DFT results

- rhombohedral ordered CdS0.2Te0.8 in R3m, rhombohedral: MACE-MPA-0 (machine-learned potential) formation energy per atom -0.49 eV per atom
- rhombohedral Cs2SnBr3I3 in R3m, rhombohedral: WC (remark: doubtful: it includes the strain energy of another functional's geometry) formation energy per atom -1.26 eV per atom
- trigonal Al3B3N5P in P3m1, trigonal: rev-vdW-DF2 formation energy per atom -0.41 eV per atom
- rhombohedral TiSiC2 in R3m, rhombohedral: PBEsol (remark: doubtful: it includes the strain energy of another functional's geometry) formation energy per atom -0.07 eV per atom
- orthorhombic Pb3Sn2O7 in Cmcm, orthorhombic: r2SCAN formation energy per atom -1.52 eV per atom
- Hf5Al2C3 in R-3m: SevenNet-0 (machine-learned potential) formation energy per atom -0.79 eV per atom
- orthorhombic ordered InP0.8Sb0.2 in Imm2, orthorhombic: revPBE+D3(BJ) (remark: doubtful: it includes the strain energy of another functional's geometry) formation energy per atom -0.10 eV per atom
- Sr4Nb2O9 in P-3m1: SevenNet-l3i5 (machine-learned potential) formation energy per atom -2.80 eV per atom
- trigonal ScInGa2Se6 in P-3m1, trigonal: SevenNet-l3i5 (machine-learned potential) formation energy per atom -0.75 eV per atom
- AgAl5S8 in F-43m: PBE formation energy per atom -0.96 eV per atom
- Ga3PAsSb in Imm2: r2SCAN+rVV10 (remark: doubtful: it includes the strain energy of another functional's geometry) formation energy per atom -0.32 eV per atom
- monoclinic Mo3FeN4 in P2/m, monoclinic: MACE-MPA-0 (machine-learned potential) formation energy per atom -0.30 eV per atom
- monoclinic NbSnS4 in P2/m, monoclinic: rVV10 (remark: doubtful: it includes the strain energy of another functional's geometry) formation energy per atom -0.73 eV per atom
- trigonal AgAuBr2 in P3m1, trigonal: PBE+D3(BJ) formation energy per atom -0.17 eV per atom
- trigonal Ge2SbAsTe5 in P3m1, trigonal: r2SCAN+rVV10 (remark: doubtful: it includes the strain energy of another functional's geometry) formation energy per atom -0.04 eV per atom
- hexagonal ordered Na0.5Li0.5S in P63/mmc, hexagonal: PET-OMAD-S (machine-learned potential) formation energy per atom -0.90 eV per atom
- trigonal YScInN3 in P3m1, trigonal: PBE formation energy per atom -1.08 eV per atom
- hexagonal WPBr in P-6m2, hexagonal: PBE+D3(BJ) formation energy per atom 0.11 eV per atom
- hexagonal Pd3Ir3GeSi2 in P-6, hexagonal: RPBE (remark: doubtful: it includes the strain energy of another functional's geometry) formation energy per atom -0.39 eV per atom
- SnGe4Si in C2: optB88-vdW formation energy per atom 0.19 eV per atom
- orthorhombic SrMg2 in Cmcm, orthorhombic: PET-OMAD-S (machine-learned potential) formation energy per atom -0.03 eV per atom; vs expt.: SrMg2 (MgZn2 type (C14), P63/mmc): formation enthalpy = -21.3 kJ/mol (298 K)
- rhombohedral C2Si3 in R3m, rhombohedral: PBEsol formation energy per atom -0.01 eV per atom
- trigonal ordered Hf0.8Ti0.2S0.4Se1.6 in P3m1, trigonal: r2SCAN+D3(BJ) formation energy per atom -1.56 eV per atom
- rhombohedral SrGeS3 in R3m, rhombohedral: PBE (remark: doubtful: it includes the strain energy of another functional's geometry) formation energy per atom -0.54 eV per atom
- tetragonal ordered Sc0.75Al0.25N in P4/mmm, tetragonal: r2SCAN formation energy per atom -1.91 eV per atom
- trigonal Si6C5Ge in P3m1, trigonal: rev-vdW-DF2 formation energy per atom -0.07 eV per atom
- tetragonal ordered Hf0.75Ti0.25S2 in I-42m, tetragonal: PBE formation energy per atom -1.32 eV per atom
- tetragonal ordered AlP0.8As0.2 in I-4, tetragonal: PBE (remark: doubtful: it includes the strain energy of another functional's geometry) formation energy per atom -0.60 eV per atom
- tetragonal ordered Cd0.8Zn0.2O in I4/m, tetragonal: MACE-MPA-0 (machine-learned potential) formation energy per atom -1.19 eV per atom
- tetragonal GeSc2Se2Te2 in I-4m2, tetragonal: SevenNet-0 (machine-learned potential) formation energy per atom -1.00 eV per atom
- orthorhombic MnNi2Zn in Pmmm, orthorhombic: PBE+rVV10L formation energy per atom -0.16 eV per atom
- rhombohedral Be3MnAu3Ag in R3, rhombohedral: PBE (remark: doubtful: it includes the strain energy of another functional's geometry) formation energy per atom 0.02 eV per atom